DFT results

According to r2SCAN molecular dynamics, the recoil ejection of I from the surface of Si(111), with one H on each top Si atom, then modified (H replaced by I: 2.6 per nm²) (kick along the outward normal to the I atom, which has 1 I-Si bond to the surface and is outermost, 1.15 nm² cell at 0 K, one trajectory after a recoil of 4.287 eV) has an out-of-plane kinetic energy of the iodine atom at 20.59 fs of 3.60 eV, an out-of-plane kinetic energy of the iodine atom at 44.79 fs of 2.54 eV, an out-of-plane kinetic energy of the iodine atom at 73.39 fs of 1.58 eV, an out-of-plane kinetic energy of the iodine atom at 108.59 fs of 0.86 eV and an out-of-plane kinetic energy of the iodine atom at 159.19 fs of 0.56 eV.